Calculated properties

compound; space group; system; functional; remark; result
Al₂Ga₂S₅Se; C2, #5; +0.75% (001) biaxial strain; r²SCAN; -; "hole effective mass mh* harmonically averaged over directions 0.661 m_e; ΔE vs. the undeformed cell 1.254 meV per atom; average of the two in-plane principal stresses (tension taken as positive) 1.528 GPa"
K₂Li₂HfS₄; C2/m, #12; applied [010]–[001] shear of +3.38%; r²SCAN; doubtful; hole effective mass mh* harmonically averaged over directions 0.772 m_e
GaBP₂; R3m, #160; -; vdW-DF3-opt2; -; "hole effective mass mh* harmonically averaged over directions 0.271 m_e; shear modulus (VRH average) 76.26 GPa; Hill Young's modulus EH 185.1 GPa; elastic tensor component C11 206.3 GPa; elastic tensor component C12 49.79 GPa"
Cd₂ZnSSe₂; Cmc2₁, #36; -; r²SCAN; -; hole effective mass mh* harmonically averaged over directions 0.347 m_e
CsO₂I; C2/c, #15; -; AM05; -; hole effective mass mh* harmonically averaged over directions 1.702 m_e
SrCu₃InSe₄; Ama2, #40; -; GGA-PBEsol; -; hole effective mass mh* harmonically averaged over directions 0.485 m_e
C₆H₆ClN; P2₁/m, #11; -; rVV10; doubtful; hole effective mass mh* harmonically averaged over directions 5.933 m_e
Bi₂TeO₆; Aea2, #41; -0.75% (001) biaxial strain; r²SCAN; -; "hole effective mass mh* harmonically averaged over directions 2.738 m_e; ΔE vs. the undeformed cell 1.346 meV per atom; average of the two in-plane principal stresses (tension taken as positive) -1.770 GPa"